Formula	Symmetry	Case	Functional	Remark	Result	measured
BeP2Sn (102)	I-42d	-	r2SCAN meta-GGA	on (102), nearest to P and Sn	r2SCAN E_act for surface dissociation of H2 (gas-phase initial state) 0.186 eV; energy of the H2 dissociation transition state with the r2SCAN functional 0.19 eV	-
Ge2Te3	C2/m	-	r2SCAN meta-GGA	-	calculated band gap 1.17 eV	-
ordered CdSe0.2S0.8	R3m	-	HSE06+D3	-	atomic volume 25.1 Å3/atom	-
CsO5Y3 (100)	Pnma	-	r²SCAN+rVV10	-	surface energy σ 0.94 J m-2	-
Br12CoSc7	R-3	-	r2SCAN meta-GGA	-	magnetic moment 0.00 μB per atom	-
BaCaSi	Pnma	interstitial C	the study of a defect (r²SCAN, against HSE06's band edges)	-	defect formation energy at mid-gap under the most favorable growth conditions 1.47 eV; interstitial E_f at E_F = E_g/2 (elemental chemical potential) 1.36 eV	-
O7Sc2Ti2	C2/m	Sr replacing Sc	r²SCAN, against HSE06's band edges	-	donor depth below E_c 4.30 eV; E_A − E_V 1.32 eV; deepest defect energy level (above the VBM or below the CBM, whichever is closer) 1.32 eV	-
BaAg2SnS4	I222	-	DD-RSH-CAM with spin-orbit coupling	-	calculated band gap 1.84 eV	band gap = 1.77 eV (orthorhombic, single crystal)
AcO3V	Pm-3m	-	r²SCAN+rVV10	-	atomic volume 12.3 Å3/atom	-
NiRh3	I4/mmm	-	r2SCAN meta-GGA	-	atomic volume 13.1 Å3/atom	-
La4Au2O	Fd-3m	-	r2SCAN meta-GGA	-	calculated density 8.88 g/cm^3; signed distance to the hull of all other phases (positive above) 44 meV atom⁻¹; E_coh per atom 4.99 eV atom⁻¹; density of states at the Fermi level 0.70 per eV per atom	-
KTbTe2	R-3m	-	r2SCAN meta-GGA	-	lowest antisite pair formation energy 2.34 eV	-